Simulation summary

Within HSE, tetragonal intermetallic Ta$_3$W$_4$Cr(110) [P4/mmm, No. 123] (4.5 Å film) is found to have a WF of 4.7 eV.

Within HSE, orthorhombic intermetallic LaIrAl(010) [Pnma, No. 62] (8.5 Å film) is found to have a WF of 2.8 eV.

A sheet of rhombohedral Zr$_3$VS$_8$ (zirconium vanadium sulfide) [R-3m, No. 166] (2 layers) was studied in v2-sregTM, where its WF equals 6.2 eV.

Within GGA-PBEsol, monoclinic Y$_6$BSe$_3$S$_2$(010) [C2/m, No. 12] (11.7 Å film) is found to have a WF of 2.7 eV.

Within WC, tetragonal intermetallic Hf$_3$Mn$_2$Ag(110) [P4/mmm, No. 123] (8.8 Å film) is found to have a WF of 3.8 eV.

cubic intermetallic Pd$_3$Ag(111) [Pm-3m, No. 221] (4.5 Å film) was studied in r²SCAN, where its WF equals 5.0 eV.

Within HSE, orthorhombic intermetallic BaIr$_2$Sn$_2$(010) [Fddd, No. 70] (5.8 Å film) is found to have a WF of 3.8 eV.

monoclinic Ti$_8$C$_2$N(001) [C2/m, No. 12] (13.4 Å film) was studied in r²SCAN, where its WF equals 4.4 eV.

monoclinic intermetallic Sc$_2$CuGa$_2$(010) [C2/m, No. 12] (6.2 Å film) was studied in HSE, where its WF equals 4.1 eV.

rhombohedral intermetallic BaRh$_2$Zn(11-20) [R3m, No. 160] (4.4 Å film) was studied in rev-vdW-DF2, where its WF equals 3.8 eV.

Within r²SCAN, tetragonal intermetallic GaSnBi(100) [I4mm, No. 107] (12.0 Å film) is found to have a WF of 4.1 eV.

monoclinic intermetallic Sc$_4$FeGa(010) [C2/c, No. 15] (11.5 Å film) was studied in r²SCAN, where its WF equals 3.3 eV.

The (001) surface of Mg2Au9 [C2/m] (18.7 Å film) was studied in MS1, where its WF equals 4.9 eV.

The (110) surface of Mg3IrAu2 [P4/mmm] (6.6 Å film) was studied in optB86b-vdW, where its WF equals 4.3 eV.

Within WC, the (11-20) surface of Mn2AuC [R-3m] (5.8 Å film) is found to have a WF of 4.0 eV.

Within r²SCAN+rVV10, the (001) face of tetragonal NbMn$_4$P$_2$ (niobium manganese phosphide) [P4$_2$/mnm, No. 136] (9.0 Å film) is found to have a WF of 4.5 eV.

Within GGA-PBEsol, the (100) face of orthorhombic SmRhO$_3$ (samarium rhodium oxide) [Pnma, No. 62] (8.6 Å film) is found to have a WF of 4.5 eV.

Within HSE, the (110) surface of Ge2C [I41/amd] (3.7 Å film) is found to have a WF of 4.9 eV.

Within r²SCAN, the (110) surface of TiCo2Al3 [P4/mmm] (9.9 Å film) is found to have a WF of 4.5 eV.

Within rVV10, the (100) surface of PdAuAgIn [I-4m2] (10.4 Å film) is found to have a WF of 4.7 eV.

Within mBEEF, the (0001) surface of UPt3 [P63/mmc] (5.0 Å film) is found to have a WF of 4.7 eV.

Within HSE, monoclinic intermetallic Cu$_7$Al$_3$(100) [C2/m, No. 12] (12.8 Å film) is found to have a WF of 4.2 eV.

A (100) film of Mn$_2$AlSi (manganese aluminum silicide) (about 8 Å thick (on the ordered crystal's own axes), with In for the outermost Al) was studied in GGA-PBEsol, where its WF equals 4.4 eV.

hexagonal Hf$_2$CSe(11-20) [P6$_3$/mmc, No. 194] (5.1 Å film) was studied in rev-vdW-DF2, where its WF equals 4.1 eV.

tetragonal intermetallic SrLa$_3$Zn$_2$(101) [P4/mmm, No. 123] (7.2 Å film) was studied in GGA-PBEsol, where its WF equals 3.1 eV.

hexagonal intermetallic Ti$_2$CoGa$_3$(10-10) [P6$_3$/mmc, No. 194] (13.0 Å film) was studied in HSE, where its WF equals 4.0 eV.

rhombohedral intermetallic V$_2$Mo$_2$Al$_3$(0001) [R-3m, No. 166] (6.1 Å film) was studied in SCAN+rVV10, where its WF equals 4.4 eV.

Within HSE, tetragonal intermetallic Ti$_5$In$_2$Bi(100) [I4/mmm, No. 139] (10.4 Å film) is found to have a WF of 4.1 eV.

The (100) surface of HfNb2Si2 [P4/mbm] (3.4 Å film) was studied in vdW-DF-C09, where its WF equals 3.9 eV.

The (101) face of tetragonal Ta$_4$CoSi (tantalum cobalt silicide) [P4/mcc, No. 124] (3.9 Å film) was studied in HISS, where its WF equals 4.3 eV.

Within DFT-LDA, the (100) face of tetragonal ZrS (zirconium sulfide) [P4/nmm, No. 129] (16.1 Å film) is found to have a WF of 3.3 eV.

The (001) face of orthorhombic Ti$_2$TaGe$_6$ (titanium tantalum germanide) [C222, No. 21] (13.5 Å film) was studied in HSE, where its WF equals 4.2 eV.